B2 ScCo was studied in time-dependent r2SCAN, where its main EELS peak energy (TDDFT) equals 15.8 eV.